Computed values

| formula | symmetry | method | remark | ΔE_mix vs. Fm-3m CoSi2 and Fm-3m RuSi2 [meV per atom] |
|---|---|---|---|---|
| CoRuSi4 | P4/mmm | r2SCAN | doubtful: it includes the strain energy of another functional's geometry | -22.74 |
| CoRu3Si8 (cobalt ruthenium silicide) | Pm-3m | PBEsol | doubtful: the cell and its end members may not have kept one structure | -9.297 |